First-principles data

## orthorhombic CaPd₃Ge (space group Imma)
PET-OMat-S (machine-learned potential) results
bulk modulus B_0: 70 GPa

## hexagonal TiCr₂AlC₂ (space group P6₃/mmc), 5 GPa
HSE06 results
calculated band gap E_g: 0.00 eV

## monoclinic Zn₂CrO₄ (space group C2/c), cell parameters taken from Zn₂WO₄
PBEsol results
max. atomic spin moment m_s: 1.714 μ_B

## tetragonal MnCo₄Ni₄ (space group I4/mmm)
MEAM (force field) results
remark: without LO-TO splitting
highest optical phonon frequency at Γ: 284 cm-1

## triclinic In₇N₃Sb₂As₂ (space group P1)
PBEsol+D3 results
remark: doubtful: it includes the strain energy of another functional's geometry
formation energy: 0.03 eV per atom

## orthorhombic Ti₂V₂CN₃ (space group Cmmm)
r²SCAN results
lattice constant a: 5.927 Å
lattice constant b: 8.385 Å
unit-cell parameter c: 2.966 Å
density: 5.671 g cm⁻³
mean nearest-neighbour (NN) spacing: 2.061 Å
distance from titanium to the closest atom in its first coordination shell: 2.084 Å

## Ga2Bi2Se5 (space group P-3m1)
TM results
density of electronic states g(E) within roughly 0.2 eV on either side of the Fermi level: 0.200 states/eV per atom

## tetragonal Ag₄In₃ (space group I4/mmm), 10 GPa
LDA results
calculated band gap E_g: 0.00 eV

## monoclinic Ag₂CdSiSe₃Te (space group Cm), 0.5 GPa
r2SCAN-L results
directional harmonic mean hole mass ⟨1/m_h*⟩⁻¹: 0.913 mₑ

## orthorhombic Si₂C₃ (space group Imm2), 1 GPa
r2SCAN+rVV10 results
longest C–neighbour distance in the first coordination sphere: 1.793 Å
volumetric strain: -1.231 %

## CdSnO3 (space group R-3), on the lattice of MgSnO3
PBEsol results
calculated band gap E_g: 1.72 eV
observed: unstrained CdSnO3 (ilmenite, R-3): band gap 3.07 eV

## monoclinic Cd₃MgZn₂Se₅Te (space group Cm), shear strain of +1.5% between the [100] and [010] directions
HSE06 results
calculated direct band gap: 1.858 eV
elastic strain energy: 0.275 meV atom⁻¹
tangential stress: 0.213 GPa